First-principles data

Within LDA on r2SCAN+rVV10 geometries, a t-Hf0.5Zr0.5O2 (101) slab in vacuum (P42/nmc, 6 cation layers) (indexed on a 3.6 × 3.6 × 5.2 Å cell, Hf and Zr in alternate planes, bare, doped with 2 Y for Hf and 1 O vacancy per 45 Å² cell, dopants in the second cation layer) (remark: the same calculation in r2SCAN+rVV10 missed its lab check; the doped film is only metastable with the dopants in the middle) is found to have an yttrium segregation energy with respect to the slab center (negative values favor segregation) of -0.489 eV per Y.

Within r2SCAN on r2SCAN+rVV10 geometries, a freestanding (100)-oriented HfO2 thin film 6 cation layers thick, cut from the ferroelectric orthorhombic Pca2_1 phase (polar axis: c, supercell: 1×2 (51 Å²), surfaces: bare, defects per supercell: 2 Y_Hf + 1 V_O, dopant position: second cation layer) (remark: the same calculation in r2SCAN+rVV10 missed its lab check; the doped film is only metastable with the dopants in the middle) is found to have an yttrium segregation energy with respect to the slab center (negative values favor segregation) of -0.178 eV per Y.

Within LDA on r2SCAN+rVV10 geometries, a free-standing (-111) film of 6 cation layers cut from monoclinic (P21/c) ZrO2 (bare, doped with 2 Y for Zr and 1 O vacancy per 44 Å² cell, dopants in the second cation layer) (remark: the same calculation in r2SCAN+rVV10 missed its lab check) is found to have an yttrium segregation energy with respect to the slab center (negative values favor segregation) of -0.361 eV per Y.